formula  space group  system  theory  remark  net magnetic moment [μB/atom]  measured
F3V  Pm-3m  parallel spins  r²SCAN  -  0.50  -
hcp Co  -  -  HSE  -  1.85  saturation moment per atom = 1.72 μB (from saturation magnetisation)
L12 FePd3  Pm-3m  uniaxially strained by -2.4% along [110], zero transverse strain  HISS  doubtful: the run may have ended in a false, metastable or unconverged electronic or spin state  1.17  unstrained FePd3 (Cu3Au type, Pm-3m): saturation moment per atom = 1.1 μB (polycrystal, atomically ordered, extrapolated to 0 K, magnetisation)
Mn2AlGaGe2  Imma  spins ferromagnetic  AM05  -  0.55  -
Co6N  P-31m  (0001)-layered antiferromagnetic order  vdW-DF-C09  -  0.00  -
HfO8Ti2V  C222  -0.8% biaxial strain parallel to (100)  HSE  -  0.08  -
Cu2MgMnN  P4/mmm  -  DFT-LDA  -  0.00  -
Cu12FeIn3  P4/mmm  in the unit cell of FePt12In3  r²SCAN  -  0.20  -
MnNi2  P-3m1  -  HISS  not the ground state  1.73  -
Bi2Mn6Ni  P-62m  -1% biaxial strain parallel to (10-10)  optB88-vdW  doubtful  0.03  -
Co2FeNi2  R3m  +1.5% biaxial strain parallel to (0001)  HSEsol  doubtful: the cells may be in different spin or electronic states, so their differences needn't come from the stated change  1.71  -
MnSe4SiTl2  I-42m  -  DFT-LDA  -  0.00  -
CuIn4MnSe8  R3m  -  r2SCAN+rVV10  -  0.29  -
CFe2NiZn  P4/mmm  in the unit cell of Fe2NiZnN  GGA-PBEsol  -  0.55  -
GdHS  P4/nmm  under 2 GPa  r2SCAN+SOC  -  2.33  -
Co2Ag2Ni  I4mm  -  HSE03  -  0.93  -
Br6CoSn  R-3  -  MN15  -  0.38  -
B19 AuTi  -  -  LDA (VWN)  doubtful: the smearing may have much effect on the result  0.11  -
BaLaMn2S5  P4/mmm  +1.5% biaxial strain in the (001) plane  GGA-PBEsol  -  0.96  -
Se6TeV2  P-31m  -  HSE12  -  0.40  -
Co4PtW  F-43m  -  DFT-LDA  -  0.37  -
Cl6CoNi  P-31m  -  rev-vdW-DF2  -  0.12  -
Ag2Au6Mn  C2/m  under biaxial strain of +2.4% in the (100) plane, other dimensions fixed  GGA-PBEsol  -  0.48  -
γ′-Ni3Al  Pm-3m  -  rSCAN  -  0.21  saturation moment per atom = 0.0575 μB (L12)
Fe2ReSi  Fm-3m  -  HSE  -  0.73  -
CrFe2S4  Cm  -  BEEF-vdW  doubtful: the cells may be in different spin or electronic states, so their differences needn't come from the stated change  1.13  -
Fe4CoPt3  P4/mmm  -  BEEF-vdW  -  1.76  -
CoB4O7  Cmcm  spins ferromagnetic  HSE  -  0.25  -
Fe3Mn2Pd3  R-3m  -  GGA-PBEsol  not the ground state  2.05  -
FeRh4  R-3m  -  HSE  -  0.94  -
Co3MnNi2Pt2  P-4m2  -  GGA-PBEsol  -  1.31  -
CoFe6Pt2Rh  P4mm  -  r²SCAN  -  2.10  -